formula & system & method & remark & result \\
\hline
one Xe atom on free-standing monolayer h-BN with a six-atom hole (one ring) whose 6 rim atoms each carry one H & at the transition state for passing through & r2SCAN+rVV10 & - & highest harmonic wavenumber of the guest with the sheet frozen 124 1/cm; 2nd highest guest harmonic frequency in the rigid-sheet approximation 121 1/cm \\
one HF molecule on free-standing monolayer h-BN with a triangular nine-atom hole (six B and three N) whose 9 rim atoms each carry one H & at the transition state for permeation & r2SCAN+rVV10 & a lower path may be missing & highest harmonic wavenumber of the guest with the sheet frozen 3985 1/cm; 2nd highest guest harmonic frequency in the rigid-sheet approximation 426 1/cm; 3rd highest harmonic wavenumber of the guest with the sheet frozen 114 1/cm; imaginary wavenumber of the unstable mode along the path with the membrane kept stationary 282 1/cm \\
one molecule of H2O on a freestanding graphene monolayer missing two fused six-membered rings (10 atoms), with one hydrogen atom on each of the 8 pore-edge atoms & at the transition state for permeation & r2SCAN+rVV10 & - & highest harmonic wavenumber of the guest with the sheet frozen 3885 1/cm; 2nd highest guest harmonic frequency in the rigid-sheet approximation 3774 1/cm; 3rd highest harmonic wavenumber of the guest with the sheet frozen 1601 1/cm; harmonic frequency of the guest's 4th highest mode (frozen sheet) 307 1/cm; harmonic frequency of the guest's 5th highest mode (frozen sheet) 211 1/cm; harmonic frequency of the guest's 6th highest mode (frozen sheet) 184 1/cm \\